Simulation summary

Sc3InAlN5 (No. 160)
functional: DFT-LDA
volume: 10.6 Å³ per atom

RuF2Br2 (No. 65)
functional: optB88-vdW
remark: not the ground state
Voigt–Reuss–Hill shear modulus: 18.12 GPa
E_Hill: 44.17 GPa
maximum site-projected spin moment: 1.384 μB
νH: 0.219

LaPt2Zn2 (No. 139)
functional: r2SCAN meta-GGA
DOS within ~0.2 eV of EF: 0.426 states/eV per atom

WC-type VC
functional: HSE06 hybrid DFT
K0: 306 GPa